Simulation summary

Sn₂GeSi (Cm) / HSE (remark: doubtful) / mean Fermi velocity: 9.417 10⁵ m/s